* Ga2NAs in P3m1, under biaxial strain of -0.5% in the (0001) plane: SCAN DOS near E_F (about ±0.2 eV) 0.121 states/eV per atom, elastic strain energy 0.381 meV per atom, avg. in-plane stress (+ = tension) -1.100 GPa
* AuPdSn in P4/nmm: HSE06 hybrid DFT DOS near E_F (about ±0.2 eV) 0.393 states/eV per atom
* TiPd2 in I4/mmm, ε_[100] = +2%, uniaxial: r2SCAN meta-GGA DOS near E_F (about ±0.2 eV) 0.554 states/eV per atom, mean Fermi velocity ⟨v_F⟩ 3.647 10⁵ m/s, stress along the uniaxial loading direction (positive for tension) -1.970 GPa
* PdNiSn4 in P4/mmm, lattice parameters set to PdAuSn4 values: r²SCAN+SOC DOS near E_F (about ±0.2 eV) 0.477 states/eV per atom